At the GW (G₀W₀@PBE) level, cubic zinc(II) sulfide shows a calculated energy band gap of 3.33 eV. As measured, ZnS (F-43m) has a band gap of 3.8 eV (sphalerite, p-type). According to PW91, wurtzite silicon carbide (hexagonal wurtzite as starting point) has a calculated energy band gap of 2.31 eV. Experimentally, it has a band gap of 3.2 eV (2H).